rev-vdW-DF2//r2SCAN+rVV10 gives the reaction O-H* + Mo(C6H6)2 → O-Mo(C6H6)(C6H6·H)* on amorphous HfO2 with 6.7 OH per nm² (1.19 nm² cell) (remark: r2SCAN+rVV10 missed its lab check on barriers; a lower path may exist; a structure isn't fully relaxed; one patch of a glass that a learned potential made) a transition-state energy (relative to the separated reactants) of 0.60 eV. HSE06-D3(BJ)//r2SCAN+rVV10 with a CCSD(T) cluster correction gives the etch step (*O)3ZrF + HF(g) → (*O)2ZrF2···*OH (HF adding across the Zr-O back bond; Zr in place of the reacting Si atom) on OH-terminated SiO2(101) (α-cristobalite, single silanols, 4.9 OH nm⁻²) (1.63 nm² surface cell) (remark: r2SCAN+rVV10 missed its lab check on barriers; a lower path may exist) a transition-state energy (relative to the separated reactants) of -0.34 eV and a reverse barrier of 0.46 eV. optB88-vdW//r2SCAN+rVV10 predicts that the reaction Hf(NMe2)4 → Hf(NMe2)3* + NMe2* (Hf(NMe2)4 = tetrakis(dimethylamido)hafnium) at a full inhibitor layer of butylphosphonic acid (bound by BuPO3H2 → PC4H10O3* + ½ H2; 5.7 per nm²), less one molecule per cell, on bare Ru(0001) (1.57 nm² cell) (remark: not checked against measurements; a surface atom is drawn up, over an unknown barrier; from a constrained structure, not a true saddle; the reference layer relaxed to a lower form) has a transition-state energy (relative to the separated reactants) of 5.58 eV, an activation barrier (from the adsorbed state) of 6.43 eV and a shift of the transition-state energy by the inhibitor (inhibited less uninhibited surface, each at its best site) of 8.14 eV. rev-vdW-DF2//r2SCAN+rVV10 gives the reaction HfCl4 → HfCl3* + Cl* at a full inhibitor layer of 3-hexyne (bound by hexyne → C6H9* + ½ H2; 3.4 per nm²) on bare W(110) (1.48 nm² cell) (remark: not checked against measurements; the top may be a constrained point on the way into the layer) a transition-state energy (relative to the separated reactants) of 1.22 eV, an activation barrier (from the adsorbed state) of 1.62 eV and a shift of the transition-state energy by the inhibitor (inhibited less uninhibited surface, each at its best site) of 3.84 eV. rev-vdW-DF2//r2SCAN+rVV10 gives the reaction [C5H7O2]* + HfCp2Cl2 → Cl* + [C5H7O2]Hf(C5H5)2Cl (HfCp2Cl2 = dichlorobis(cyclopentadienyl)hafnium) at a full inhibitor layer of acetylacetone (enol) (bound by Hacac + NH2* → C5H7O2* + NH3; 3.4 per nm²) on amorphous Si3N4, surface groups: 4.3 NH2/nm² + 4.3 NH/nm² (1.16 nm² supercell) (remark: not checked against measurements; from a constrained structure, not a true saddle; its edge-sharing tetrahedra may be unusually reactive; one patch of a glass that a learned potential made; the slab has a lower form) a transition-state energy (relative to the separated reactants) of 4.99 eV and an activation barrier (from the adsorbed state) of 5.68 eV. rev-vdW-DF2//r2SCAN+rVV10 gives the reaction O-H* + MoF6 → O-MoF5* + HF at a full inhibitor layer of bis(dimethylamino)dimethylsilane (bound by SiMe2(NMe2)2 + H* → SiC4H12N* + C2H7N; 1.8 per nm²), less one molecule per cell, on a-Al2O3 with a surface OH coverage of 7.2 per nm² (1.11 nm² supercell) (remark: not checked against measurements; one patch of a glass that a learned potential made; the slab has a lower form) a transition-state energy (relative to the separated reactants) of -0.36 eV, an activation barrier (from the adsorbed state) of 0.49 eV, a shift of the transition-state energy by the inhibitor (inhibited less uninhibited surface, each at its best site) of 0.48 eV, a reaction energy (from the separated reactants to the adsorbed products) of -1.46 eV and a reaction energy (from the separated reactants to the separated products) of -1.00 eV.